Calculated properties

r2SCAN+U predicts that FeGaSbO₆ (C2/c) has a ratio of bulk modulus to shear modulus of 2.01, a longitudinal sound velocity of 7.19 km s⁻¹, a transverse sound velocity of 3.93 km s⁻¹, an average sound velocity of 4.39 km s⁻¹, a Debye temperature of 592 K and a minimal lattice thermal conductivity (k_min) of 1.7 W/mK.
r2SCAN+U predicts that Mg₃FeSi₂O₈ (Pmc2₁) has a ratio of bulk modulus to shear modulus of 1.85, a longitudinal sound velocity of 8.11 km s⁻¹, a transverse sound velocity of 4.55 km s⁻¹, an average sound velocity of 5.06 km s⁻¹, a Debye temperature of 688 K and a minimal lattice thermal conductivity (k_min) of 2.0 W/mK.
r²SCAN predicts that SrCa₂Pd₈Pt (R3̄m) (remark: metallic, and in good metals electrons carry most of the heat) has a ratio of bulk modulus to shear modulus of 2.69, a longitudinal sound velocity of 4.42 km s⁻¹, a transverse sound velocity of 2.21 km s⁻¹, an average sound velocity of 2.48 km s⁻¹, a Debye temperature of 278 K and a minimal lattice thermal conductivity (k_min) of 0.70 W/mK.
r²SCAN predicts that Cd2Os(CN)6 (P-31m) has a ratio of bulk modulus to shear modulus of 2.99, a longitudinal sound velocity of 4.80 km s⁻¹, a transverse sound velocity of 2.31 km s⁻¹, an average sound velocity of 2.59 km s⁻¹, a Debye temperature of 310 K and a minimal lattice thermal conductivity (k_min) of 0.84 W/mK.
r²SCAN gives Pd4AuGa (Cmmm) (remark: metallic, and in good metals electrons carry most of the heat) a ratio of bulk modulus to shear modulus of 4.95, a longitudinal sound velocity of 4.12 km s⁻¹, a transverse sound velocity of 1.64 km s⁻¹, an average sound velocity of 1.86 km s⁻¹, a Debye temperature of 224 K and a minimal lattice thermal conductivity (k_min) of 0.67 W/mK.
r²SCAN predicts that Fe3Ni (P4/mmm) (remark: metallic, and in good metals electrons carry most of the heat) has a ratio of bulk modulus to shear modulus of 2.28, a longitudinal sound velocity of 6.03 km s⁻¹, a transverse sound velocity of 3.17 km s⁻¹, an average sound velocity of 3.55 km s⁻¹, a Debye temperature of 467 K and a minimal lattice thermal conductivity (k_min) of 1.3 W/mK.
r²SCAN predicts that Na₃Ca₂BiO₆ (Fddd) has a ratio of bulk modulus to shear modulus of 1.55, a longitudinal sound velocity of 5.71 km s⁻¹, a transverse sound velocity of 3.36 km s⁻¹, an average sound velocity of 3.73 km s⁻¹, a Debye temperature of 468 K and a minimal lattice thermal conductivity (k_min) of 1.2 W/mK.
r²SCAN gives Mg₂Ir₃Si (R3̄m) (remark: metallic, and in good metals electrons carry most of the heat) a ratio of bulk modulus to shear modulus of 2.41, a longitudinal sound velocity of 5.06 km s⁻¹, a transverse sound velocity of 2.62 km s⁻¹, an average sound velocity of 2.93 km s⁻¹, a Debye temperature of 350 K and a minimal lattice thermal conductivity (k_min) of 0.92 W/mK.
r²SCAN gives Co₂VSe₄ (C2/m) (remark: metallic, and in good metals electrons carry most of the heat) a ratio of bulk modulus to shear modulus of 1.79, a longitudinal sound velocity of 4.88 km s⁻¹, a transverse sound velocity of 2.76 km s⁻¹, an average sound velocity of 3.07 km s⁻¹, a Debye temperature of 352 K and a minimal lattice thermal conductivity (k_min) of 0.86 W/mK.
r²SCAN predicts that In₄Ge (C2/m) (remark: metallic, and in good metals electrons carry most of the heat) has a ratio of bulk modulus to shear modulus of 5.55, a longitudinal sound velocity of 2.78 km s⁻¹, a transverse sound velocity of 1.06 km s⁻¹, an average sound velocity of 1.20 km s⁻¹, a Debye temperature of 122 K and a minimal lattice thermal conductivity (k_min) of 0.32 W/mK.
r2SCAN+U predicts that Rb₃ZnNi₂F₉ (P3̄m1) has a ratio of bulk modulus to shear modulus of 1.89, a longitudinal sound velocity of 5.41 km s⁻¹, a transverse sound velocity of 3.01 km s⁻¹, an average sound velocity of 3.35 km s⁻¹, a Debye temperature of 418 K and a minimal lattice thermal conductivity (k_min) of 1.1 W/mK.
r²SCAN predicts that FeNi₆Ge (P4/mmm) (remark: metallic, and in good metals electrons carry most of the heat) has a ratio of bulk modulus to shear modulus of 2.12, a longitudinal sound velocity of 6.14 km s⁻¹, a transverse sound velocity of 3.31 km s⁻¹, an average sound velocity of 3.69 km s⁻¹, a Debye temperature of 494 K and a minimal lattice thermal conductivity (k_min) of 1.4 W/mK.
r²SCAN predicts that Ni₇ZnP₂ (I4/mmm) (remark: metallic, and in good metals electrons carry most of the heat) has a ratio of bulk modulus to shear modulus of 2.40, a longitudinal sound velocity of 6.28 km s⁻¹, a transverse sound velocity of 3.25 km s⁻¹, an average sound velocity of 3.64 km s⁻¹, a Debye temperature of 481 K and a minimal lattice thermal conductivity (k_min) of 1.4 W/mK.
r²SCAN predicts that Mn₂CuSnGe (Pmma) (remark: metallic, and in good metals electrons carry most of the heat) has a ratio of bulk modulus to shear modulus of 1.63, a longitudinal sound velocity of 4.51 km s⁻¹, a transverse sound velocity of 2.62 km s⁻¹, an average sound velocity of 2.91 km s⁻¹, a Debye temperature of 343 K and a minimal lattice thermal conductivity (k_min) of 0.85 W/mK.
r2SCAN+rVV10 predicts that C₁₁H₁₁ClN₂O₂S (P1̄) has a ratio of bulk modulus to shear modulus of 2.52, a longitudinal sound velocity of 3.48 km s⁻¹, a transverse sound velocity of 1.77 km s⁻¹, an average sound velocity of 1.99 km s⁻¹, a Debye temperature of 273 K and a minimal lattice thermal conductivity (k_min) of 0.83 W/mK.
r²SCAN gives LaZn2PN4 (I-42m) a ratio of bulk modulus to shear modulus of 2.08, a longitudinal sound velocity of 6.62 km s⁻¹, a transverse sound velocity of 3.58 km s⁻¹, an average sound velocity of 4.00 km s⁻¹, a Debye temperature of 521 K and a minimal lattice thermal conductivity (k_min) of 1.5 W/mK.
r2SCAN+rVV10 predicts that KLiCu₂Cl₄ (I222) has a ratio of bulk modulus to shear modulus of 1.93, a longitudinal sound velocity of 3.23 km s⁻¹, a transverse sound velocity of 1.79 km s⁻¹, an average sound velocity of 2.00 km s⁻¹, a Debye temperature of 210 K and a minimal lattice thermal conductivity (k_min) of 0.47 W/mK.
r2SCAN+rVV10 gives RbPbLaCl₆ (P3̄1c) a ratio of bulk modulus to shear modulus of 3.54, a longitudinal sound velocity of 2.48 km s⁻¹, a transverse sound velocity of 1.12 km s⁻¹, an average sound velocity of 1.27 km s⁻¹, a Debye temperature of 115 K and a minimal lattice thermal conductivity (k_min) of 0.24 W/mK.
r2SCAN+U predicts that LaTi3O7 (P21/m) has a ratio of bulk modulus to shear modulus of 2.02, a longitudinal sound velocity of 7.12 km s⁻¹, a transverse sound velocity of 3.89 km s⁻¹, an average sound velocity of 4.33 km s⁻¹, a Debye temperature of 563 K and a minimal lattice thermal conductivity (k_min) of 1.6 W/mK.
r2SCAN+rVV10 gives SrZrAs₂ (R3̄m) (remark: metallic, and in good metals electrons carry most of the heat) a ratio of bulk modulus to shear modulus of 1.52, a longitudinal sound velocity of 5.04 km s⁻¹, a transverse sound velocity of 2.99 km s⁻¹, an average sound velocity of 3.31 km s⁻¹, a Debye temperature of 338 K and a minimal lattice thermal conductivity (k_min) of 0.72 W/mK.
r²SCAN predicts that AlSnTaO₆ (P3̄1c) has a ratio of bulk modulus to shear modulus of 1.85, a longitudinal sound velocity of 7.23 km s⁻¹, a transverse sound velocity of 4.05 km s⁻¹, an average sound velocity of 4.51 km s⁻¹, a Debye temperature of 610 K and a minimal lattice thermal conductivity (k_min) of 1.8 W/mK.
r²SCAN predicts that YScRh₂ (Fm3̄m) (remark: metallic, and in good metals electrons carry most of the heat) has a ratio of bulk modulus to shear modulus of 3.11, a longitudinal sound velocity of 4.93 km s⁻¹, a transverse sound velocity of 2.34 km s⁻¹, an average sound velocity of 2.63 km s⁻¹, a Debye temperature of 297 K and a minimal lattice thermal conductivity (k_min) of 0.77 W/mK.
r2SCAN+rVV10 gives TaI₂Cl₂ (Immm) a ratio of bulk modulus to shear modulus of 1.56, a longitudinal sound velocity of 2.49 km s⁻¹, a transverse sound velocity of 1.46 km s⁻¹, an average sound velocity of 1.62 km s⁻¹, a Debye temperature of 155 K and a minimal lattice thermal conductivity (k_min) of 0.31 W/mK.
r²SCAN predicts that Y5PdSe4 (C2/m) (remark: metallic, and in good metals electrons carry most of the heat) has a ratio of bulk modulus to shear modulus of 1.83, a longitudinal sound velocity of 4.64 km s⁻¹, a transverse sound velocity of 2.61 km s⁻¹, an average sound velocity of 2.90 km s⁻¹, a Debye temperature of 299 K and a minimal lattice thermal conductivity (k_min) of 0.66 W/mK.